[PBEsol+D3] β-Ge3N4 (P63/m), (0001) surface, 7.7 Å film (remark: doubtful: it includes the strain energy of another functional's geometry): surface energy = 2.36 J/m2
[MACE-MPA-0 (machine-learned potential)] orthorhombic Ta₂O₅(010) surface (Cmmm), 19.7 Å thin film: surface energy = 0.69 J/m2
[PET-OMAD-S+D3(BJ) (machine-learned potential)] tetragonal SrAgSeF(100) surface (P4/nmm), 8.4 Å thin film: surface energy = 1.10 J/m2
[PBE] FeB-type HfSi (Pnma), (001) surface, 13.1 Å film: surface energy = 2.32 J/m2
[PET-MAD-S 1.6 (machine-learned potential)] NaLiAl2S4 (P3m1), (11-20) surface, 5.8 Å film: surface energy = 0.26 J/m2
[LDA] trigonal PtCuSn₂(101̄0) surface (P3̄m1), 7.1 Å thin film: surface energy = 1.12 J/m2
[PBEsol+D3(BJ)] Te2GeO6 (P21/c), (010) surface, 10.3 Å film (remark: doubtful: it includes the strain energy of another functional's geometry): surface energy = 0.96 J/m2
[LDA] monoclinic HfO2 (P21/c), (010) surface, 10.4 Å film (remark: doubtful: it includes the strain energy of another functional's geometry): surface energy = 2.88 J/m2
[PBEsol] β-Si₃N₄(0001) surface (P6₃/m), 4.4 Å thin film: surface energy = 3.04 J/m2; vs experiment: Si3N4 (phase not stated): mean surface energy 1.8 J/m² (clean powder)
[SevenNet-l3i5 (machine-learned potential)] wurtzite GaSb (P63mc), (11-20) surface, 6.5 Å film: surface energy = 0.35 J/m2
[r2SCAN] orthorhombic HfTaNbC₃(010) surface (Imm2), 4.5 Å thin film: surface energy = 1.88 J/m2
[MACE-MPA-0 (machine-learned potential)] ilmenite-type LiNbO₃(0001) surface, 9.2 Å thin film: surface energy = 0.36 J/m2
[PBE] tetragonal CsTlClBr(110) surface (P4mm), 3.4 Å thin film: surface energy = 0.09 J/m2
[PET-OMat-S (machine-learned potential)] tetragonal ordered Sc₀.₆Ga₀.₄N(110) surface (I4/mmm), 4.4 Å thin film: surface energy = 0.91 J/m2
[SevenNet-l3i5 (machine-learned potential)] monoclinic ZnSnO₃(001) surface (C2/m), 22.9 Å thin film: surface energy = 0.78 J/m2
[PBE] tetragonal SnSb(100) surface (I4̄m2), 5.9 Å thin film: surface energy = 0.21 J/m2
[r2SCAN] hexagonal TiNbAlC(112̄0) surface (P6̄m2), 4.6 Å thin film (remark: doubtful: it includes the strain energy of another functional's geometry): surface energy = 2.63 J/m2
[PET-OMat-S (machine-learned potential)] monoclinic Hf₂W₂N₅(010) surface (C2/m), 4.3 Å thin film: surface energy = 1.02 J/m2
[SevenNet-l3i5 (machine-learned potential)] rhombohedral Fe₂O₃(101̄1) surface (R3̄c), 7.8 Å thin film: surface energy = 1.50 J/m2; vs experiment: Fe2O3 (haematite, R-3c): mean surface energy 1.357 J/m² (surface free energy in vacuo)
[PET-OMat-S (machine-learned potential)] vacancy-ordered double perovskite Cs2PtBr6 (Fm-3m), (110) surface, 11.3 Å film: surface energy = 0.06 J/m2
[SevenNet-l3i5 (machine-learned potential)] tetragonal ordered Cd₀.₂Zn₀.₈Se(100) surface (I4̄m2), 4.1 Å thin film: surface energy = 0.26 J/m2
[LDA] trigonal Sr₂H₃I(112̄0) surface (P3̄m1), 10.6 Å thin film (remark: doubtful: it includes the strain energy of another functional's geometry): surface energy = 0.56 J/m2
[PBE] Mg5Cd (C2/m), (010) surface, 14.3 Å film: surface energy = 0.74 J/m2
[PBE] fully lithiated graphite (LiC₆), (101̄0) surface plane, 3.7 Å thin film (remark: doubtful: it includes the strain energy of another functional's geometry): surface energy = 3.60 J/m2